Calculations on a tantalum–silicon defect pair (Ta_Hf–Si_Hf) in HfO2 [No. 29] (charge -2, spin 1/2, about C1 symmetry, nucleus: Hf with 7 O at 2.03 to 2.25 Å, 3.48 Å from the atom with the most spin) with DD-PBE0 on HSE06 geometries (remark: hardly checked against measurements for such a metal; the electron may be partly the host's own; the isotropic part lacks core polarization) yield an isotropic component of the ¹⁷⁷Hf hyperfine tensor of 11.5 MHz and a ¹⁷⁷Hf anisotropic hyperfine parameter b (A∥ = a + 2b) of 0.38 MHz.